Calculated properties

1. K2LiNaO4Pb in Cm: HSE06 (remark: doubtful: the cell and its end members may not have kept one structure) mixing energy relative to K2Li2PbO4 and K2Na2PbO4 in the C2/m structure 54.48 meV atom⁻¹